Computed values

When Zn3SSe2 in P3m1, trigonal is calculated with PET-OMat-S (machine-learned potential), the cell volume per atom is 22.5 Å3/atom.
We ran PBEsol on Th2ZnMgN4 in Pmm2, orthorhombic and found that its bulk modulus B0 is 109 GPa.
When ZnTaMg in P4/nmm, tetragonal is calculated with PBEsol, the lowest zone-centre optic mode frequency (negative when imaginary) is 48.54 cm^-1.
When YNiP2 in I-4m2 is calculated with PBEsol+DMFT, the calculated bandgap is 0.00 eV.
We ran PBEsol on Sn6STe5 in P-3m1, trigonal (-4.5% biaxial strain in the (10-10) plane, other dimensions held) and found that its calculated bandgap is 0.00 eV.
When AgGaSiSe4 in I-4 (on the lattice of AgInSiSe4) is calculated with WC, the calculated Eg (direct) is 1.481 eV.
When 1T-tantalum ditelluride in P-3m1, trigonal is calculated with HSE06+D3(BJ), the mean density of states in a window of roughly ±0.4 eV centred on EF is 0.460 states/eV per atom.
We ran HISS on Ba2CuAuO4 in P4/mmm and found that its cell volume per atom is 16.9 Å3/atom.
When AgKCsF5 in Pmmm, orthorhombic is calculated with PBEsol, the mean density of states in a window of roughly ±0.4 eV centred on EF is 0.437 states/eV per atom and the Γ-point frequency of the computational cell's topmost phonon branch is 497.2 cm^-1.
When ScZrN in P-6m2 is calculated with MS-PBEl, the cell volume per atom is 16.1 Å3/atom.
We ran HSE06 on CdSnPAs in R3m and found that its lowest zone-centre optic mode frequency (negative when imaginary) is 49.84 cm^-1.
When Rh3Ti5 in Im-3m, cubic is calculated with LDA, the enthalpy of formation is -0.64 eV atom⁻¹.
When HfLiRbF6 in P312, trigonal is calculated with evGW@r²SCAN, the calculated bandgap is 12.60 eV.
We ran PBEsol+SOC on FeB2 in P6/mmm and found that its magnetic moment per atom is 0.21 μB/atom.
We ran LDA on NaPS3 in Immm, orthorhombic and found that its calculated bandgap is 1.20 eV.
When AgInSb in Ima2 is calculated with r2SCAN, the enthalpy of formation is 0.08 eV atom⁻¹.